formula & system & functional & remark & result \\
\hline
the reaction CH3OH* → CH3O* + H* on Ru(10-15) precovered with 1.8 (EtCp) per nm² & 1.69 nm² cell & harmonic transition-state theory on optB88-vdW//rev-vdW-DF2 & the same calculation in rev-vdW-DF2 missed its lab check on clean surfaces' barriers; any barrier to entering the layer is left out & log10 of the reaction probability per collision from the gas (300 °C, if the layer doesn't block it) -0.3 \\
reaction Ni(iPr-amd)2* → Ni(iPr-amd)* + iPr-amd* on Ni/Si-terminated NiSi(111) precovered with 2.6 Si per nm² & 1.54 nm² cell, iPr-amd: N,N'-diisopropylacetamidinate & harmonic transition-state theory on optB88-vdW//rev-vdW-DF2 & the same calculation in rev-vdW-DF2 missed its lab check on clean surfaces' barriers; the path may rise further; only an estimate, as no saddle converged; may be too fast, as any rise to the separated fragments isn't counted & log10 of the reaction probability per collision from the gas (300 °C) 0.0 \\
the reaction SiH2I2* → SiHI2* + H* on Si-terminated C54-TiSi2(111) precovered with 10.3 CH3 per nm² & 1.36 nm² cell & harmonic transition-state theory on rev-vdW-DF2 & this method missed its lab check on clean surfaces' barriers; the layer has a lower arrangement that the search missed; the surface itself rearranges; counts from the reactant's rearranged layer; may include a further rebuilding of the surface; the barrier may be too low, as DFT didn't follow the whole path & log10 of the reaction probability per collision from the gas (300 °C, if the layer doesn't block it) -12.8 \\
CH$_{3}$OH* → CH$_{3}$O* + H* on Mo(110) precovered with 1.7 C$_{6}$H$_{6}$/nm² & supercell area of 1.75 nm² & harmonic transition-state theory on optB88-vdW//rev-vdW-DF2 & the same calculation in rev-vdW-DF2 missed its lab check on clean surfaces' barriers; any barrier to entering the layer is left out & log10 of the reaction probability per collision from the gas (300 °C, if the layer doesn't block it) 0.0 \\
Cl loss from Si$_{2}$Cl$_{6}$* to give SiCl$_{2}$SiCl$_{3}$* and Cl* on the Si-terminated (10-12) facet of TaSi$_{2}$ already carrying 15.7 F adatoms per nm² & supercell area of 1.53 nm² & harmonic transition-state theory on optB88-vdW//rev-vdW-DF2 & the same calculation in rev-vdW-DF2 missed its lab check on clean surfaces' barriers; the layer has a lower arrangement that the search missed; the barrier may be far too high, as the path may not begin at the reactant's lowest pose; the surface itself rearranges; counts from the reactant's rearranged layer; the top may be too high, as its layer is in a higher form than the reactant's; the search may have missed a lower arrangement of the layer; may include a further rebuilding of the surface; no saddle was found on the path; may be too fast, as any rise to the separated fragments isn't counted & log10 of the reaction probability per collision from the gas (300 °C, if the layer doesn't block it) -17.9 \\
surface reaction Si$_{2}$H$_{6}$* → SiH$_{3}$SiH$_{2}$* + H* on silicon-terminated NbSi$_{2}$(10-12) precovered with 3.9 N(CH$_{3}$)$_{2}$/nm² & supercell area of 1.53 nm² & harmonic transition-state theory on RPBE//rev-vdW-DF2 & the layer rearranges into a higher form than its reference, and a lower one may exist & log10 of the reaction probability per collision from the gas (300 °C, if the layer doesn't block it) -12.9 \\
reaction Al(C2H5)3* → Al(C2H5)2* + C2H5* on Al-terminated θ-CuAl2(001) precovered with 1.1 iPr-amd per nm² & 1.83 nm² cell, iPr-amd: N,N'-diisopropylacetamidinate & harmonic transition-state theory on r2SCAN+rVV10//rev-vdW-DF2 & the same calculation in rev-vdW-DF2 missed its lab check on clean surfaces' barriers; no saddle was found on the path; may be too fast, as any rise to the separated fragments isn't counted & log10 of the reaction probability per collision from the gas (300 °C, if the layer doesn't block it) 0.0 \\
H$_{2}$O* → OH* + H* on Ir(111) precovered with 2.9 CH$_{2}$CHCH$_{2}$/nm² & supercell area of 1.03 nm² & harmonic transition-state theory on r2SCAN+rVV10//rev-vdW-DF2 & the same calculation in rev-vdW-DF2 missed its lab check on clean surfaces' barriers; any barrier to entering the layer is left out & log10 of the reaction probability per collision from the gas (300 °C, if the layer doesn't block it) -3.3 \\
surface reaction SiH$_{2}$I$_{2}$* → SiHI$_{2}$* + H* on silicon-terminated CoSi$_{2}$(111) precovered with 1.8 PF$_{3}$/nm² & supercell area of 1.12 nm² & harmonic transition-state theory on rev-vdW-DF2 & this method missed its lab check on clean surfaces' barriers; any barrier to entering the layer is left out & log10 of the reaction probability per collision from the gas (300 °C, if the layer doesn't block it) -2.7 \\
the reaction Rh(acac)3* → Rh(acac)2* + acac* on Rh(211) precovered with 1.1 acac per nm² & 1.78 nm² cell, acac: acetylacetonate & harmonic transition-state theory on r2SCAN+rVV10//rev-vdW-DF2 & the same calculation in rev-vdW-DF2 missed its lab check on clean surfaces' barriers; any barrier to entering the layer is left out; DFT didn't follow the whole path; the slab's lower magnetic state isn't used; may be too fast, as any rise to the separated fragments isn't counted & log10 of the reaction probability per collision from the gas (300 °C, if the layer doesn't block it) 0.0 \\
reaction NiCp(NO)* → Ni(Cp)* + NO* on Al/Ni-terminated NiAl(110) precovered with 10.7 H per nm² & supercell area of 0.94 nm² & harmonic transition-state theory on r2SCAN+rVV10//rev-vdW-DF2 & the same calculation in rev-vdW-DF2 missed its lab check on clean surfaces' barriers; the barrier may be too high, as the path starts above the reactants' lowest state; the layer rearranges into a higher form than its reference, and a lower one may exist; may be too fast, as any rise to the separated fragments isn't counted & log10 of the reaction probability per collision from the gas (300 °C, if the layer doesn't block it) 0.0 \\
the reaction Ru(EtCp)2* → Ru(cyclo[C(CHCH3)CHCHCHCH])(EtCp)* + H* on Al-terminated RuAl(100) precovered with 14.9 Al per nm² & 1.61 nm² cell & harmonic transition-state theory on RPBE//rev-vdW-DF2 & the barrier may be too high, as the path starts above the reactants' lowest state; the layer is metastable; only an estimate, as no saddle converged; may be too fast, as any rise to the separated fragments isn't counted & log10 of the reaction probability per collision from the gas (300 °C) -22.3 \\
elementary step Si$_{3}$H$_{8}$* → SiH$_{3}$SiHSiH$_{3}$* + H* on the Si termination of tetragonal MoSi$_{2}$(112) at 6.5 nm⁻² Br precoverage & supercell area of 1.24 nm² & harmonic transition-state theory on RPBE//rev-vdW-DF2 & the layer has a lower arrangement that the search missed; the surface itself rearranges; the layer rearranges into a higher form than its reference, and a lower one may exist & log10 of the reaction probability per collision from the gas (300 °C, if the layer doesn't block it) -27.6 \\
SiH$_{3}$CH$_{3}$* → SiH$_{2}$CH$_{3}$* + H* on Si-terminated tetragonal WSi$_{2}$(112) with 14.5 preadsorbed Si atoms/nm² & supercell area of 1.24 nm² & harmonic transition-state theory on r2SCAN+rVV10//rev-vdW-DF2 & the same calculation in rev-vdW-DF2 missed its lab check on clean surfaces' barriers; the surface itself rearranges; the layer rearranges into a lower form than its reference; the search may have missed a lower arrangement of the layer & log10 of the reaction probability per collision from the gas (300 °C) -1.9 \\
Si$_{3}$H$_{8}$* → SiH$_{3}$SiH$_{2}$* + SiH$_{3}$* step on Si-terminated NiSi$_{2}$(111) already holding 7.8 CO* per nm² & supercell area of 1.15 nm² & harmonic transition-state theory on r2SCAN+rVV10//rev-vdW-DF2 & the same calculation in rev-vdW-DF2 missed its lab check on clean surfaces' barriers; the layer has a lower arrangement that the search missed; counts from the reactant's rearranged layer; the top may be too high, as its layer is in a higher form than the reactant's; the layer is metastable; only an estimate, as no saddle converged & log10 of the reaction probability per collision from the gas (300 °C, if the layer doesn't block it) -14.8 \\
reaction AlH3(N(CH3)3)* → AlH2(N(CH3)3)* + H* on Al/Ir-terminated IrAl(110) precovered with 2.9 CH2CHCH2 per nm² & supercell area of 1.02 nm² & harmonic transition-state theory on r2SCAN+rVV10//rev-vdW-DF2 & the same calculation in rev-vdW-DF2 missed its lab check on clean surfaces' barriers; only an estimate, as no saddle converged; may be too fast, as any rise to the separated fragments isn't counted & log10 of the reaction probability per collision from the gas (300 °C, if the layer doesn't block it) 0.0 \\